Computed values

compound & system & method & remark & ¹⁷O quadrupole coupling C_Q (eQV_zz/h) [MHz] \\
\hline
amorphous InGaZnO4 & O atom (bonded to 1 In, 1 Ga and 2 Zn; 3.44 Å from the defect) at an O vacancy (charge 0; the missing O was bonded to 3 In; nearest metals In at 1.7 Å, In at 1.8 Å, In at 2.1 Å, Zn at 3.1 Å and In at 3.2 Å) & HSE06 on r²SCAN geometries & such values missed their lab check; a learned potential made the glass & 2.86 \\